When a near-interface Si dangling bond with three Si back-bonds at HfSiO4/Si(001) (0.6 Å into the Si from interface 1, the upper (001) face of Si against HfSiO4, total charge 0, reaction: Si• + HF → Si-F + H) is calculated with r²SCAN+rVV10 (remark: one path at one site in one model; the released atom ends up bonded, not free; the climb out of an intermediate well exceeds this barrier; more than one step, with one saddle converged; not checked against measurements), the Ea,rev is 0.51 eV.

When N on O's site next to Nb on Zr's site in monoclinic ZrO2 [P21/c] (charge +1, spin 1/2, on the O site with 3 Zr at a mean 2.09 Å, about C1 symmetry, nucleus: O with 3 Zr at 2.19 to 2.28 Å and 1 Nb at 2.23 Å, 2.85 Å from the atom with the most spin) is calculated with HSE (remark: this charge is never the stable one), the ¹⁷O HFC principal value Aii (lowest in magnitude) is -4.78 MHz, the principal component of A(¹⁷O) with the second-largest magnitude is -4.92 MHz, the ¹⁷O principal hyperfine coupling constant (largest in magnitude) is -16.7 MHz and the core-polarisation term of the isotropic ¹⁷O HFCC is 2.99 MHz.

When the P_C–H complex near the interface between SiO2 and the polar faces of 4H-SiC (3.8 Å into the 4H-SiC from its (0001) silicon-face interface with SiO2 (interface 1)) is calculated with HSE (remark: one site in one model), the net spin magnetic moment in charge state +1 is 1 μ_B and the maximum on-site spin moment from Hirshfeld partitioning, on H, charge state +1 is 0.20 μ_B.

When the gas-phase reaction Hf(CH3O)3Cp + B(OH)(OSiH3)2 → Hf(OB(OSiH3)2)(CH3O)3 + CpH (second reactant: a molecular model of boron's hydroxyl; surface modeled: silica) is calculated with ωB97M-V//ωB97X-D3(BJ) (remark: not checked against measurements), the reaction Gibbs free energy (T = 100 °C, p = 1 bar) is -5.0 kJ mol⁻¹, the reaction Gibbs free energy (T = 200 °C, p = 1 bar) is -5.0 kJ mol⁻¹, the reaction Gibbs free energy (T = 300 °C, p = 1 bar) is -4.9 kJ mol⁻¹ and the reaction Gibbs free energy (T = 400 °C, p = 1 bar) is -4.5 kJ mol⁻¹.

When the reaction TaCpN* → Ta(Cp)* + N* on N-terminated ε-TaN(10-11) is calculated with harmonic transition-state theory on optB88-vdW//rev-vdW-DF2 (remark: the same calculation in rev-vdW-DF2 missed its lab check on barriers; the saddle has no imaginary mode on a rigid slab), the log₁₀ of the forward rate constant kf (s⁻¹) at 200 °C is 2.4, the log₁₀ of the forward rate constant kf (s⁻¹) at 300 °C is 4.2, the log₁₀ of the forward rate constant kf (s⁻¹) at 400 °C is 5.5 and the lg(k_rev/s⁻¹) at 300 °C, site-normalised, unit coverages is 9.7.

When RuCp2 adsorbed on AlN(10-10), with one NH2 on each top Al and one H on each top N (adsorbed as the whole molecule, 1.08 per square nanometre) is calculated with r²SCAN+rVV10, the minimum nonbonded Ru(ads)···H(surf) distance is 3.22 Å.

We ran harmonic transition-state theory on r²SCAN+rVV10//rev-vdW-DF2 on the reaction Rh(acac)(cod)* + H* → Rh(cod)* + Hacac* on Rh(211) (Hacac: acetylacetone (enol), acac: acetylacetonate, cod: 1,5-cyclooctadiene) (remark: the same calculation in rev-vdW-DF2 missed its lab check on barriers; a lower path, on which other bonds change too, may exist; the barrier may be far too high, as the path may not begin at the reactant's lowest pose; only an estimate, as no saddle converged; the slab's lower magnetic state isn't used) and found that its lg(kf/s⁻¹) at 200 °C, site-normalised, unit coverages is 4.2, its lg(kf/s⁻¹) at 300 °C, site-normalised, unit coverages is 6.0, its lg(kf/s⁻¹) at 400 °C, site-normalised, unit coverages is 7.2 and its lg(k_rev/s⁻¹) at 300 °C, site-normalised, unit coverages is 3.5.

We ran PBE0-D3(BJ)//ωB97X-D3(BJ) on the gas-phase dissociative ionization e⁻ + Sb(tBu)Cl2 → Sb(tBu)Cl⁺ + Cl + 2 e⁻ (remark: not checked against measurements) and found that its thermochemical threshold at 0 K is 11.07 eV.

When Si-site Nb at a perfect (undissociated) screw dislocation in SiC [F-43m] (Burgers vector 1/2⟨110⟩, line along ⟨110⟩, core structure: glide set, reconstructed with a double period, one defect per 12.3 Å of line) is calculated with r²SCAN, the d_min(Nb–X) in bulk, X = any neighboring atom, charge state +1 is 2.02 Å and the Löwdin partial charge of Nb in the bulk for the +1 charge state is 1.21 e.

We ran transition-state theory on RPBE//r²SCAN+rVV10 on the etch step (*O)SiF2(CH3) + HCl(g) → *OH + SiClF2(CH3)(g) (HCl breaking the last Si-O back bond) on low-cristobalite SiO2(101) carrying 4.9 single silanol (≡Si–OH) sites per nm² (1.63 nm² supercell) (remark: r2SCAN+rVV10 missed its lab check on barriers; this method's largest rise lies between other states) and found that its log10 of the elementary-step rate per free surface site in s⁻¹ from the gas at p = 1 Torr and T = 25 °C is -21.3, its log10 of the elementary-step rate per free surface site in s⁻¹ from the gas at p = 1 Torr and T = 250 °C is -11.4 and its log10 of the elementary-step rate per free surface site in s⁻¹ from the gas at p = 1 Torr and T = 600 °C is -6.0.

When Al on Si's site next to C on Si's site in beta-Si3N4 [P63/m] (net spin 1 μB at charge 0 and 0 μB at charge -1, in a metastable form at charge -1) is calculated with r²SCAN + one-dimensional multiphonon theory with HSE06 coupling (remark: from an extrapolated curve; other routes probably dominate; near or past the s-wave limit, so it only shows fast capture; such values missed their lab check badly, and real capture can be far faster), the hole trapping cross-section at 300 K, direct multiphonon mechanism, trap charge -1 before capture is 7.6e-14 cm².

When the breaking of the silicon-silicon bond in Si(SiH3)(OH)2-SiH3 (a molecular model of silicon) by HF under aqueous conditions (with 2 extra explicit water molecules and 1 M etchant, via an associative route) is calculated with ωB97M-V/SMD//B3LYP-D4 (remark: this method missed its lab check), the gas-phase electronic term ΔE‡_gas of the Gibbs energy of activation at 25 °C is 53.4 kJ mol⁻¹, the continuum solvation contribution to the Gibbs energy of activation at 25 °C is -32.2 kJ mol⁻¹, the ZPE contribution to ΔG‡ at 25 °C is 6.4 kJ mol⁻¹, the thermal contribution to the activation enthalpy (excluding zero-point energy) at 25 °C is -2.9 kJ mol⁻¹ and the entropic component of the activation free energy (−TΔS, 25 °C) is 54.0 kJ mol⁻¹.

When the attack of HF in water that breaks the Si-Si bond of SiF3-Si(SiH3)2GeH3 (a model cluster for SiGe) (with 3 extra explicit water molecules and 1 M etchant, via an associative route) is calculated with LC-ωPBE-D3(BJ)/SMD//B3LYP-D4 (remark: this method missed its lab check; B3LYP-D4 and ωB97M-V disagree, so the saddle may be misplaced), the Gibbs energy of activation at 25 °C taken as the largest increase from the reactants or any preceding minimum is 107.1 kJ mol⁻¹ and the log10 of the per-bond transition state theory rate in s⁻¹ at 25 °C in 1 M etchant is -6.0.

When single Ir atom on suspended graphene with a one-ring pore (six C atoms removed) and O substituted at its 6 rim sites is calculated with RPBE on r²SCAN+rVV10 geometries (remark: the same calculation in r2SCAN+rVV10 missed its lab check), the energy of the transition state for crossing the sheet, with the free atom as zero is 0.13 eV and the energy at the top of the pass-through path measured from the adatom state on the pristine monolayer is 0.78 eV.

When gaseous AlCl2(NH2) (name: amidodichloroaluminium) is calculated with binary-encounter-Bethe (BEB) theory on G0W0 levels//ωB97X-D3(BJ) (remark: not checked against measurements), the electron collisional ionisation rate coefficient in a Maxwellian plasma with kT_e = 2 eV is 2.1e-16 m³/s, the electron collisional ionisation rate coefficient in a Maxwellian plasma with kT_e = 3 eV is 2.1e-15 m³/s, the electron collisional ionisation rate coefficient in a Maxwellian plasma with kT_e = 5 eV is 1.5e-14 m³/s and the electron collisional ionisation rate coefficient in a Maxwellian plasma with kT_e = 10 eV is 8.4e-14 m³/s.

When an ordered monolayer of the carboxylic acid C11H5F17O2 (R-COOH → RCOO* + ½ H2, R = 1H,1H,2H,2H-perfluorodecyl) on clean copper (110) surface (packing density 2.79 molecules/nm², 1 per supercell) is calculated with rev-vdW-DF2 (remark: not checked against measurements), the substrate workfunction (WF) before SAM deposition is 4.73 eV.